Cd<sub>2</sub>Be<sub>2</sub>S<sub>3</sub>Se (Amm2) by DFT (LDA) => electron effective mass 0.20 m_e
Mg<sub>2</sub>Y (P6/mmm) by DFT-PBEsol => elastic constant C13 18.05 GPa, elastic constant C33 69.72 GPa, elastic constant C44 14.63 GPa, Drude plasma energy (mean over directions) 4.396 eV, Drude plasma energy (in the basal plane) 3.896 eV, Drude plasma energy (along c) 5.255 eV
B<sub>7</sub>NP<sub>6</sub> (R3) by GFN1-xTB (tight binding) => bulk modulus 182 GPa
MgYNO (P4/mmm) by PET-OMAD-S (machine-learned potential) => lowest optical phonon at the zone centre (negative if imaginary) 22.09 cm⁻¹
Na<sub>3</sub>LiSn<sub>2</sub>O<sub>6</sub> (P1) by DFT-HSE06 => computed band gap 3.81 eV
Sc<sub>3</sub>Os<sub>2</sub>Au (P4/mmm) by HSEsol => computed band gap 0.00 eV
BiSbOS<sub>2</sub> (P4/nmm), (001) biaxial strain, ε<sub>∥</sub> = +3%, ε<sub>⊥</sub> = 0 by r2SCAN+D3(BJ) (remark: without LO-TO splitting) => highest zone-center phonon 474 cm-1
Rb<sub>5</sub>AgO<sub>2</sub>Te (P4/mmm) by MACE-MPA-0 (machine-learned potential) => bulk modulus 20 GPa
Ag<sub>3</sub>GaP<sub>2</sub>O<sub>8</sub> (C2/m), in the Na<sub>3</sub>GaP<sub>2</sub>O<sub>8</sub> lattice by DFT-HSE06 => computed band gap 3.27 eV
CoCuAl<sub>2</sub> (Imm2) by DFT-HSE06 => density of states within about 0.2 eV of the Fermi level 0.219 states/eV per atom, mean Fermi velocity 7.362 10⁵ m/s
Cs<sub>2</sub>HgPo<sub>2</sub> (C2/m), [001] axis strained uniaxially by +0.5% by PET-MAD-S 1.6 (machine-learned potential) => volume 52.1 Å³/atom
AuCu<sub>3</sub>Zn<sub>4</sub> (P4/mmm), shear strain of +3% between the [100] and [001] directions by PET-OMat-S (machine-learned potential) => energy relative to the unstrained cell 2.436 meV/atom, shear stress 1.893 GPa
CsLi<sub>2</sub>Cl<sub>2</sub>I (P2<sub>1</sub>/m) by DFT-HSE06 (remark: without LO-TO splitting) => highest zone-center phonon 473 cm-1
Co<sub>2</sub>LiSn (Fm-3m) by WC => density of states within about 0.2 eV of the Fermi level 0.776 states/eV per atom, mean Fermi velocity 3.105 10⁵ m/s
ThCr2Si2-type BaRh<sub>2</sub>As<sub>2</sub> by r2SCAN+D3(BJ)+SOC => density of states within about 0.2 eV of the Fermi level 0.636 states/eV per atom
In<sub>3</sub>GaAsP<sub>3</sub> (R3m) by DFT-PBEsol => volume 24.7 Å³/atom